DFT results

At the DFT (PBEsol) level, Be8CoIrAl2 (space group P-4m2) (at 3 GPa) (remark: doubtful) shows an effective mass of electrons of 0.37 m_0. According to HSE06 hybrid DFT, tetragonal Ta4Fe2NiPdSn4 (space group I-4, No. 82) has a formation energy per atom of -0.06 eV atom⁻¹. According to PET-OMat-S (machine-learned potential), Ti3Sb (space group Pm-3n) (-1.6% biaxial strain in the (001) plane) has a strain energy Es of 5.141 meV per atom and a mean in-plane stress (negative in compression) of -3.029 GPa. At the DFT-LDA level, tetragonal In2Cu2BiSb (space group P-4m2, No. 115) (remark: doubtful: the k-mesh, or the interpolation on it, may be too coarse) shows a D(E) averaged from about 0.2 eV below to about 0.2 eV above EF of 0.483 states/eV per atom. According to DFT (PBEsol), monoclinic AgAlGeS4 (space group C2, No. 5) (remark: doubtful: it relaxed to a cell whose proportions differ from the given one's by over 8%) has a photon energy at which the absorption coefficient reaches 10 μm⁻¹ of 2.643 eV, a reflectance at 589 nm of 24.80 %, a n at 589 nm of 2.939, an imaginary part of the refractive index at 589 nm of 0.343, a n at 193 nm of 2.249 and an imaginary part of the refractive index at 193 nm of 1.830. According to DFT (PBEsol), rhombohedral Sc3GaAl3P7 (space group R3m, No. 160) has a mean atomic volume of 22.4 Å³ per atom. At the PET-OMAD-S (machine-learned potential) level, rhombohedral ScPd2Ga4 (space group R-3m, No. 166) (+1% strain applied along the [11-20] axis) shows a mean atomic volume of 16.4 Å³ per atom. At the r2SCAN+D3(BJ) level, tetragonal Al2GeSe (space group I-42d, No. 122) (-0.8% equibiaxial strain in (001)) shows an effective mass of electrons of 0.33 m_0. At the r2SCAN+SOC level, La4PtSeS2 (space group Imma) (Imma order with 46% unlike pairs) (remark: doubtful: it includes the strain energy of another functional's geometry) shows a relative energy vs. P2/m ordering of 0.630 meV per atom. At the r2SCAN meta-GGA level, Rb2Al2BiAsH2 (space group Pm) (-2.4% uniaxial strain along [010]) (remark: doubtful) shows a direction-averaged hole mass mh (harmonic mean) of 0.254 m_0. At the GLLB-SC level, orthorhombic Ba2Sc2O5 (space group Pbam, No. 55) (under 4 GPa pressure) shows a calculated band gap of 5.97 eV. At the rVV10 level, triclinic C2H6N10O2 (space group P-1, No. 2) (-2% equibiaxial strain in (001)) shows a strain energy Es of 1.647 meV per atom and a mean in-plane stress (negative in compression) of -1.618 GPa. According to r2SCAN meta-GGA, orthorhombic Sn5C4O (space group Immm, No. 71) has a D(E) averaged from about 0.2 eV below to about 0.2 eV above EF of 0.130 states/eV per atom, a Voigt–Reuss–Hill shear modulus of 93.54 GPa, a Young's modulus (Voigt–Reuss–Hill average) of 231.6 GPa, a Hill-averaged Poisson ratio of 0.238, a longitudinal acoustic velocity (polycrystalline average) of 5.876 km s⁻¹ and a transverse sound velocity vt of the polycrystalline aggregate of 3.446 km s⁻¹. At the HSE06 hybrid DFT level, hexagonal YPd2Al3 (space group P6/mmm, No. 191) (lattice fixed to that of UPd2Al3) shows a D(E) averaged from about 0.2 eV below to about 0.2 eV above EF of 0.369 states/eV per atom. At the MS1 level, tetragonal Ti2Ni4CdGa (space group P4/mmm, No. 123) (lattice fixed to that of Ti2Ni4InGa) shows a D(E) averaged from about 0.2 eV below to about 0.2 eV above EF of 1.022 states/eV per atom. At the r2SCAN meta-GGA level, orthorhombic Ti3VC3 (space group Cmcm, No. 63) shows a D(E) averaged from about 0.4 eV below to about 0.4 eV above EF of 0.426 states/eV per atom, a Voigt–Reuss–Hill shear modulus of 135.0 GPa, a Young's modulus (Voigt–Reuss–Hill average) of 335.2 GPa, a Hill-averaged Poisson ratio of 0.241, a longitudinal acoustic velocity (polycrystalline average) of 8.980 km s⁻¹ and a transverse sound velocity vt of the polycrystalline aggregate of 5.243 km s⁻¹.